DFT results

* amorphous Si₄₄O₆₆ cell representing SiOₓ at x = 1.5, reaction Si-Si + HCl → Si-Cl + H-Si of one molecule with one Si-Si bond, at one 2.42 Å bond picked for a low product, with the attacked Si bonded to 2 O and 2 Si, and the leaving Si to 2 O and 2 Si at angles of 102°, 111° and 117° to the bond, with the molecule beside it, before it reacts: r2SCAN+rVV10 (remark: the glass is a bond-switching model) distance d between the Si at the site of attack and the leaving Si 2.42 Å, Si–Cl distance (attacked atom to the molecule's Cl) 6.09 Å, distance d(Cl–H) between the molecule's Cl and the H being transferred 1.31 Å, distance between the leaving Si and the transferred H 6.29 Å